First-principles data

When the (100) surface of Cs2AgBiCl6 (space group I4/m) (15.1 Å thick) is calculated with PET-OMAD-S (machine-learned potential), the specific surface energy is 0.20 J m⁻². We ran DFT (r2SCAN) on the (110) surface of HfAuCuZn (space group F-43m) (6.7 Å thick) and found that its average nearest-neighbor distance is 2.682 Å, its height difference between the highest and lowest nuclei in the film is 4.574 Å and its smallest interatomic separation is 2.653 Å.